First-principles data

compound  case  functional  remark  electron-impact ionization rate coefficient (Maxwellian electrons, kT = 2 eV) [m³/s]  electron-impact ionization rate coefficient (Maxwellian electrons, kT = 3 eV) [m³/s]  electron-impact ionization rate coefficient (Maxwellian electrons, kT = 5 eV) [m³/s]  electron-impact ionization rate coefficient (Maxwellian electrons, kT = 10 eV) [m³/s]
gaseous AsClBr2  name: dibromochloroarsine  binary-encounter-Bethe (BEB) theory on Hartree-Fock orbitals with an ωB97M-V threshold  not checked against measurements  3.4e-16  3.1e-15  2.1e-14  1.1e-13
gaseous CrO2I2  name: diiododioxochromium  binary-encounter-Bethe (BEB) theory on Hartree-Fock orbitals with an ωB97M-V threshold  not checked against measurements; its ionization threshold is unsure; Hartree-Fock's electronic state may differ from DFT's  4.6e-16  3.6e-15  2.2e-14  1.1e-13
gaseous SiN  name: silicon mononitride  binary-encounter-Bethe (BEB) theory on Hartree-Fock orbitals with an ωB97M-V threshold  not checked against measurements  1.5e-16  1.2e-15  7.7e-15  3.8e-14
gaseous CoCl2Br  name: bromodichlorocobalt  binary-encounter-Bethe (BEB) theory on Hartree-Fock orbitals with an ωB97M-V threshold  not checked against measurements; Hartree-Fock's electronic state may differ from DFT's  1.8e-16  1.9e-15  1.4e-14  8.1e-14
gaseous NbMe3  name: trimethylniobium  binary-encounter-Bethe (BEB) theory on Hartree-Fock orbitals with an ωB97M-V threshold  not checked against measurements; Hartree-Fock's electronic state may differ from DFT's  8.1e-16  4.8e-15  2.5e-14  1.2e-13
gaseous Sr(C5Me5)  name: (pentamethylcyclopentadienyl)strontium  binary-encounter-Bethe (BEB) theory on Hartree-Fock orbitals with an ωB97M-V threshold  not checked against measurements  9.3e-15  2.9e-14  8.9e-14  2.8e-13
gaseous Li(O2CH)  name: (formato)lithium  binary-encounter-Bethe (BEB) theory on Hartree-Fock orbitals with an ωB97M-V threshold  not checked against measurements  1e-16  9.1e-16  6.5e-15  3.7e-14
gaseous MoCl5(NHMe)  name: pentachloro(methylamido)molybdenum  binary-encounter-Bethe (BEB) theory on Hartree-Fock orbitals with an ωB97M-V threshold  not checked against measurements; Hartree-Fock's electronic state may differ from DFT's  3.7e-16  3.7e-15  2.8e-14  1.6e-13
gaseous MoO2Cl2  name: dichlorodioxomolybdenum  binary-encounter-Bethe (BEB) theory on Hartree-Fock orbitals with an ωB97M-V threshold  not checked against measurements; Hartree-Fock's electronic state may differ from DFT's  8.4e-17  1.1e-15  9.7e-15  6.3e-14
gaseous SiH2Me2  name: dimethylsilane  binary-encounter-Bethe (BEB) theory on Hartree-Fock orbitals with an ωB97M-V threshold  not checked against measurements  1.5e-16  1.5e-15  1.2e-14  6.6e-14
gaseous B(NCO)3  name: tris(isocyanato)borane  binary-encounter-Bethe (BEB) theory on Hartree-Fock orbitals with an ωB97M-V threshold  not checked against measurements  1.1e-16  1.2e-15  9.8e-15  6.5e-14
gaseous CoBr2  name: cobalt dibromide  binary-encounter-Bethe (BEB) theory on Hartree-Fock orbitals with an ωB97M-V threshold  not checked against measurements; Hartree-Fock's electronic state may differ from DFT's  2.9e-16  2.6e-15  1.7e-14  8.3e-14